Calculated properties

At the DFT-PBEsol level, Ga3AlN2P2 (Cmm2) (+3.6% biaxial strain parallel to (001)) shows a strain energy per atom of 20.23 meV/atom and an average in-plane stress (σxx + σyy)/2 (tensile > 0) of 5.757 GPa.

According to LAK, Pb2HfTiO6 (lead hafnium titanium oxide) (Imm2) has a computed energy band gap of 2.9 eV.

According to DFT-PBE, Ba2LaAu3O6 (barium lanthanum gold oxide) (P4/mmm) (remark: doubtful) has a N(E) within ~0.4 eV of EF of 0.132 states/eV per atom.

According to DFT-PBE, CdZnS2 (cadmium zinc sulfide) (P-4m2) (uniaxial ε_[110] = +2%, ε⊥ = 0) has a reciprocal of the direction-averaged inverse hole effective mass of 0.336 m₀.

According to LDA (VWN), CuCdS2 (copper cadmium sulfide) (C2/m) has a N(E) within ~0.2 eV of EF of 0.330 states/eV per atom and an average Fermi velocity of 5.459 10⁵ m/s.

According to HSEsol, Li3SrAlTe4 (lithium strontium aluminum telluride) (P-43m) (-1% biaxial strain parallel to (001)) has a computed energy band gap of 2.2 eV.

According to DFT-r2SCAN, an ultrathin sheet of TiZr2S6 (titanium zirconium sulfide) (-1.2% in-plane uniaxial strain perpendicular to the shortest lattice vector) has a computed minimum direct band gap of 0.852 eV.

At the MACE-MPA-0 (machine-learned potential) level, TlBiGe2N4 (I-4) (remark: doubtful: it relaxed to a cell whose proportions differ from the given one's by over 8%; without LO-TO splitting) shows a maximum zone-center phonon frequency (no LO-TO splitting) of 663 cm⁻¹.